compound & symmetry & system & functional & magnetic ions' share of the states at the poorer edge of the gap by DMFT, taken as 0 if there is no gap or a wide band sets it [%] \\
\hline
GaMn6Nb6Si4Zn & P-62m, hexagonal & double counting: fixed, bands: r2scan, kelvin: 600 & r2SCAN+DMFT at 600 K with a fixed double counting & 0.00 \\